Calculations on the reaction C2H2(g) → C2H2* (addition to dangling bonds; one C atom bonds to each site) at the two atoms of the upper terrace's last dimer (bare Si and bare Si) on clean stepped Si(001)-2×1 with rebonded SB steps (4.73 nm² supercell) with r²SCAN+rVV10 (remark: the steps were kept buckled, though a level form with spins is lower in some methods) yield a zero-point vibrational energy (ZPVE) correction to the reaction energy of the product relative to the separated reactants of 0.14 eV.
With r²SCAN+rVV10, we obtain for the etch step (*N)2(*NH)SiF + PF3(g) → (*N)2SiF2 + *NH(PF2) (PF3 breaking the Si-N back bond (to *NH)) on β-Si3N4(0001) with 6.0 NH2 and 6.0 NH per nm² (1.50 nm² cell) a zero-point vibrational energy correction to the reaction energy, separated reactants to product of 0.03 eV.
Calculations on the reaction Mg (adatom) + In (top layer) → Mg (top layer) + In (adatom) (an adatom's exchange into the top layer) on clean (110) face of InP (1.47 nm² supercell) with r²SCAN+rVV10 yield a difference in zero-point energy between products and reactants (products minus reactants) of 0.00 eV.
With r²SCAN+rVV10, we obtain for the ligand transfer F* + Hacac → acac* + HF, which hands acac to a top Mg atom (originally bonded to 5 F) on MgF2 surface with (110) orientation (1.58 nm² supercell) (remark: the product has a lower form) a zero-point energy correction to the reaction energy, from separated reactants to separated products of -0.11 eV.
Calculations on the etch step *GaCl2 + *N + HF(g) + H2O(g) → *GaCl2-F + *N-H + H2O(g) (HF splitting its H-F bond over GaCl2 and N, with H2O as the proton's relay) on GaN(0001), with three Cl for every four top Ga atoms (1.05 nm² supercell) with r²SCAN+rVV10 (remark: other bonds change too; the polar slab has an unscreened field; the product isn't quite the equation's) yield a zero-point energy correction to the reaction energy, from separated reactants to separated products of 0.13 eV.
Calculations on the reaction CH3* + H* → CH4(g) (recombinative desorption) at neighbouring atoms of two dimers in one row (Ge-CH3 and Ge-H) on otherwise H-covered Si(001)-2×1 (2.36 nm² cell) with r²SCAN+rVV10 (remark: a state with two lone dangling bonds may have a lower, spin-polarized form) yield a ΔZPE of reaction (to separated products) of 0.02 eV.
Calculations on the etch step HF(g) → F (on 1 Hf) + H (on 1 O) (HF splitting its H-F bond, starting over Hf and O) on aminated monoclinic-phase HfO2(001) whose surface holds 3.8 bridging NH2 and 3.8 bridging OH per nm² (1.06 nm² supercell) with r²SCAN+rVV10 (remark: the surface is metastable, as it has a lower form) yield a zero-point vibrational energy correction to the reaction energy, separated reactants to product of 0.10 eV.
With r²SCAN+rVV10, we obtain for the reaction Al-N + HCl → Al-Cl + H-N of one molecule with one Al-N bond in amorphous AlN (at one 1.9 Å bond picked as typical, with the attacked Al bonded to 4 N, and the leaving N to 4 Al at angles of 112°, 116° and 121° to the bond) (remark: a learned potential made the glass; other bonds change too; the molecule falls apart with no barrier; the attacked bond doesn't fully break) a reaction-energy zero-point correction ΔZPE (free gas and pristine glass as reference) of 0.18 eV.
Calculations on the ligand transfer F* + HBr → Br* + HF, which hands Br to a top Zr atom (originally bonded to 5 F and 3 O) on fluorinated m-ZrO2(-111), F areal density 18.0 × 10¹⁴ cm⁻² (1.33 nm² supercell) with r²SCAN+rVV10 (remark: the ligand ends on another atom; the starting site has a lower form; the surface is metastable, as it has a lower form) yield a zero-point energy correction to the reaction energy, from separated reactants to separated products of 0.05 eV.
With r²SCAN+rVV10, we obtain for the reaction 2 As (top layer) → As2(g) + a dimer vacancy (desorption of a group V dimer) at the two atoms of one dimer (bare As and bare As) on clean GaAs(001)-c(4×4)β, strained by −3.0% in its plane (the dimer is the middle one of its block, 1.20 nm² cell) (remark: for the first to leave a perfect terrace) a ΔZPE of reaction (to separated products) of -0.06 eV.
Calculations on the reaction Hf-O + HF → Hf-F + H-O of one molecule with one Hf-O bond in amorphous-phase HfAl2O5 (one 2.01 Å bond, chosen for its low-lying saddle point, between the attacked Hf (bonded to 6 O) and the leaving O (bonded to 2 Al and 1 Hf, at 107° and 136° to the bond)) with r²SCAN+rVV10 (remark: a learned potential made the glass; other bonds change too; the molecule falls apart with no barrier; the attacked bond doesn't fully break) yield a reaction-energy zero-point correction ΔZPE (free gas and pristine glass as reference) of 0.12 eV.
With r²SCAN+rVV10, we obtain for the reaction GeH3* → GeH2* + H* (decomposition of an adsorbed fragment; the group's H moves to a surface Si atom that is three or more bonds from its site, and its Ge atom bonds to a surface Si atom that is bonded to its site) at the two atoms of one dimer (Si-GeH3 and Si-H) on otherwise clean Si(001)-2×1 with one C atom at the nearest like top-layer site not bonded to the site (2.36 nm² supercell) (remark: a bare dimer is flat rather than buckled in some state) a difference in zero-point energy between products and reactants (products minus reactants) of 0.01 eV.
With r²SCAN+rVV10, we obtain for the etch step Cl2(g) → 2 Cl (each on 1 Ni) (Cl2 breaking its Cl-Cl bond) on pristine NiO(100) surface (1.38 nm² supercell) (remark: no Hubbard U) a zero-point vibrational energy correction to the reaction energy, separated reactants to product of 0.01 eV.
With r²SCAN+rVV10, we obtain for the reaction O-H* + Hf(NMe2)4 → O-Hf(NMe2)3* + HNMe2 (first ligand exchange) on TiN(111), with a full layer of O in the places of the next N, and H on one O in three (0.93 nm² cell) (remark: other bonds change too) a zero-point energy correction to the reaction energy from the separated reactants to the separated products of 0.03 eV.
Calculations on the reaction Ta-O + NH3 → Ta-NH2 + H-O of one molecule with one Ta-O bond in amorphous-phase Ta2O5 (attack on Ta bonded to 5 O, cleaving one 1.92 Å bond to O that bridges 2 Ta at 153°, site chosen for low product energy) with r²SCAN+rVV10 (remark: a learned potential made the glass; other bonds change too; the attacked bond doesn't fully break) yield a reaction-energy zero-point correction ΔZPE (free gas and pristine glass as reference) of 0.12 eV.
With r²SCAN+rVV10, we obtain for the reaction Si-N + H2 → Si-H + H-N of one molecule with one Si-N bond in Si40O40N18C10H14 model of amorphous SiOCN with 11 at.% hydrogen (one typical site, r(Si–N) = 1.71 Å, CN of attacked Si = 1 O + 3 N, CN of leaving N = 3 Si, θ(Si–N–Si) = 117°, 135° from the reacting bond) (remark: the glass is a bond-switching model; the attacked bond doesn't fully break) a reaction-energy zero-point correction ΔZPE (free gas and pristine glass as reference) of 0.32 eV.
With r²SCAN+rVV10, we obtain for the reaction Al-O + H2O → Al-OH + H-O of one molecule with one Al-O bond in amorphous-phase MgAl2O4 (for cleavage of one 1.75 Å bond chosen for its low final-state energy, with attack on Al bound to 4 O and the leaving O bridging 2 Al and 1 Mg at 96° and 132° to the cleaved bond) (remark: a learned potential made the glass; other bonds change too; the molecule falls apart with no barrier; the attacked bond doesn't fully break; includes a lasting rearrangement of the glass) a reaction-energy zero-point correction ΔZPE (free gas and pristine glass as reference) of 0.13 eV.
Calculations on the etch step ClF3(g) → Cl (on 1 Al and 2 Ru) + F (on 1 Al and 2 Ru) + F (on 1 Ru) + F (on 2 Al) (ClF3 breaking its Cl-F bond) on pristine RuAl(110) surface (1.00 nm² supercell) with r²SCAN+rVV10 (remark: r2SCAN+rVV10's magnetism here may be an artefact) yield a zero-point vibrational energy correction to the reaction energy, separated reactants to product of -0.02 eV.
With r²SCAN+rVV10, we obtain for the reaction Si-OH + H2O → Si-OH + H2O of one molecule with one Si-OH bond in Si36O75H6 model of amorphous SiO2 with a 1:6 OH-to-Si ratio (one bond selected for low product energy, r = 1.62 Å, CN(attacked Si) = 4 O, CN(leaving O) = 1 H + 1 Si, angle at the leaving atom 116°) (remark: the glass is a bond-switching model; an exchange, so it measures only a rearrangement of the glass) a zero-point energy correction to the energy of reaction (from the gas-phase molecule and the empty glass, with the by-product released as free gas) of 0.01 eV.
With r²SCAN+rVV10, we obtain for the reaction GaCl3(g) → GaCl2* + Cl* (dissociative adsorption) at the two atoms of one dimer (bare Ge and bare Ge) on otherwise Cl-covered Ge(001)-2×1 (2.56 nm² cell) a zero-point vibrational energy (ZPVE) correction to the reaction energy of the product relative to the separated reactants of 0.03 eV.
With r²SCAN+rVV10, we obtain for the reaction O-H* + In(NMe2)3 → O-In(NMe2)2* + HNMe2 (first ligand exchange) on hydroxylated In2O3 (bixbyite) (111), 3.4 bridging OH/nm^2 (1.78 nm² supercell) (remark: the path is probably at a poor site) a zero-point energy correction to the reaction energy from the separated reactants to the separated products of 0.04 eV.
Calculations on the reaction Si-O + HF → Si-F + H-O of one molecule with one Si-O bond in phosphosilicate glass with one P to eight Si (modelled as Si32P4O74) (at one 1.6 Å bond picked for a low transition state, with the attacked Si bonded to 4 O, and the leaving O to 2 Si at an angle of 147° to the bond) with r²SCAN+rVV10 (remark: the glass is a bond-switching model; the molecule splits at another bond first) yield a reaction-energy zero-point correction ΔZPE (free gas and pristine glass as reference) of 0.12 eV.
Calculations on the ligand transfer F* + Al(CH3)3 → CH3* + AlF(CH3)2, which hands CH3 to a top Ca atom (originally bonded to 7 F) on CaF2 surface with (111) orientation (1.52 nm² supercell) with r²SCAN+rVV10 (remark: the ligand ends on another atom) yield a zero-point energy correction to the reaction energy, from separated reactants to separated products of -0.02 eV.
With r²SCAN+rVV10, we obtain for the reaction O-H* + W(NtBu)2(NMe2)2 → O-W(NtBu)2(NMe2)* + HNMe2 (first ligand exchange) on hydroxylated α-Al2O3(0001) surface (15.3 bridging OH nm⁻²) (1.37 nm² supercell) (remark: other bonds change too) a zero-point energy correction to the reaction energy from the separated reactants to the separated products of -0.01 eV.
Calculations on the reaction Si-O + H2O → Si-OH + H-O of one molecule with one Si-O bond in amorphous-phase Y2Si2O7 (scission of one typical 1.62 Å bond, first shell of attacked Si: 4 O, of departing O: 1 Si + 2 Y, O-centered angles involving this bond 96° and 122°) with r²SCAN+rVV10 (remark: a learned potential made the glass; other bonds change too; the molecule splits at another bond first; the attacked bond doesn't fully break) yield a reaction-energy zero-point correction ΔZPE (free gas and pristine glass as reference) of 0.16 eV.
With r²SCAN+rVV10, we obtain for the reaction Si-O + HCl → Si-Cl + H-O of one molecule with one Si-O bond in amorphous Si2N2O (at one 1.64 Å bond picked as typical, with the attacked Si bonded to 1 O and 3 N, and the leaving O to 2 Si at an angle of 126° to the bond) (remark: a learned potential made the glass; other bonds change too) a reaction-energy zero-point correction ΔZPE (free gas and pristine glass as reference) of 0.16 eV.
With r²SCAN+rVV10, we obtain for the ligand transfer O* + SF4 → O-SF3* + F*, which hands F to a top Si atom (originally bonded to 4 O) on a-SiO2 with 1.4 free OH/nm² (1.45 nm² supercell) (remark: one patch of a glass that a learned potential made; other bonds change too; the site is in a strained three-membered ring; the surface is metastable, as it has a lower form) a zero-point vibrational energy correction to the reaction energy, separated reactants to product of 0.06 eV.
With r²SCAN+rVV10, we obtain for the reaction Ga(CH3)3(g) → Ga(CH3)2* + CH3* (dissociative adsorption; Ga(CH3)2 goes to the N atom and CH3 to the Al atom) at two bonded surface atoms (bare Al and bare N) on clean (10-10) face of GaN (1.32 nm² supercell) a zero-point vibrational energy (ZPVE) correction to the reaction energy of the product relative to the separated reactants of 0.05 eV.
Calculations on the reaction La-O + H2O → La-OH + H-O of one molecule with one La-O bond in amorphous LaAlO3 (at one 2.5 Å bond picked as typical, with the attacked La bonded to 8 O, and the leaving O to 1 Al and 3 La at angles of 92°, 98° and 104° to the bond) with r²SCAN+rVV10 (remark: a learned potential made the glass; other bonds change too; the attacked bond doesn't fully break) yield a reaction-energy zero-point correction ΔZPE (free gas and pristine glass as reference) of 0.09 eV.
Calculations on the reaction Al-O + HF → Al-F + H-O of one molecule with one Al-O bond in amorphous-phase Al2SiO5 (one typical site with d(Al–O) = 1.8 Å, CN(attacked Al) = 4 O, CN(leaving O) = 1 Si + 2 Al, angles at O = 92° and 138° to this bond) with r²SCAN+rVV10 (remark: a learned potential made the glass) yield a reaction-energy zero-point correction ΔZPE (free gas and pristine glass as reference) of 0.10 eV.
Calculations on the etch step *MoO2 + *F → MoO2F(g) (the Mo is an adatom, and takes F from the terrace) on Mo(110) with its terrace covered by 3.6 F per nm² (1.12 nm² supercell) with r²SCAN+rVV10 (remark: the open-shell product is less sure) yield a ΔZPE of reaction with the products at infinite separation of -0.01 eV.
With r²SCAN+rVV10, we obtain for the etch step *Pt + *O → PtO(g) (the Pt is an adatom, and takes O from the terrace) on Pt(111) with its terrace covered by 0.9 O per nm² (1.07 nm² supercell) (remark: its electronic state is in doubt; the open-shell product is less sure) a ΔZPE of reaction with the products at infinite separation of -0.05 eV.